tetragonal GaRhHf<sub>4</sub> in P4/mmm, no. 123 by PBEsol -> phonon-limited resistivity at 300 K 26.4 μΩ cm
PdCu3 in I4/mmm by PBEsol -> phonon-limited resistivity at 300 K 2.1 μΩ cm
RhP in Pnma by PBEsol -> phonon-limited resistivity at 300 K 64.5 μΩ cm
cubic MoTa<sub>2</sub>Ti in Fm-3m, no. 225, cell parameters taken from TiV<sub>2</sub>Mo by PBEsol -> phonon-limited resistivity at 300 K 10.8 μΩ cm
monoclinic tungsten diphosphide (WP<sub>2</sub>) in C2/m, no. 12 by PBEsol -> phonon-limited resistivity at 300 K 45.1 μΩ cm
Pt2Al3 in P-3m1 by PBEsol -> phonon-limited resistivity at 300 K 6.2 μΩ cm
tetragonal Nb<sub>4</sub>Ta<sub>3</sub>Hf in P4/mmm, no. 123 by PBEsol -> phonon-limited resistivity at 300 K 28.5 μΩ cm
monoclinic Sc<sub>4</sub>SiSeS<sub>2</sub> in P2/m, no. 10 by r2SCAN -> phonon-limited resistivity at 300 K 22.6 μΩ cm
tetragonal AlCu<sub>3</sub>S<sub>4</sub> in I-42m, no. 121 by PBEsol -> phonon-limited resistivity at 300 K 34.4 μΩ cm
monoclinic TaV<sub>2</sub>C<sub>2</sub> in C2/c, no. 15 by PBEsol -> phonon-limited resistivity at 300 K 22.8 μΩ cm
hexagonal CuPtTa in P-6m2, no. 187 by r2SCAN (remark: doubtful) -> phonon-limited resistivity at 300 K 22.5 μΩ cm
hexagonal CuPtSr in P-6m2, no. 187, cell parameters taken from SrPtZn by PBEsol -> phonon-limited resistivity at 300 K 7.7 μΩ cm